{"compound": "Ba2 Hf1 S2 Se2 (100) surface", "space_group": "I4/mmm, No. 139", "system": "12.3 Å thick", "method": "PBEsol", "surface energy [J m-2]": 0.56}